DFT results

formula; case; functional; a_iso(¹⁷O) [MHz]; ¹⁷O dipolar hyperfine coupling T (A∥ = a_iso + 2T) [MHz]; oxygen-17 quadrupole coupling constant (QCC) [MHz]; asymmetry of the EFG tensor; ∫(ρ↑ − ρ↓) dV over the atom's Voronoi cell [electrons]; integrated s spin density inside the atomic PAW sphere [electrons]
monoclinic hafnium oxide; Zr–Y defect pair (Zr_Hf–Y_Hf), charge 0, spin 1/2, about C1 symmetry, nucleus: O with 3 Hf at 2.05 to 2.17 Å, 2.62 Å from the atom with the most spin; HSE; -15.3; -15.0; -1.33; 0.76; 0.087; 0.003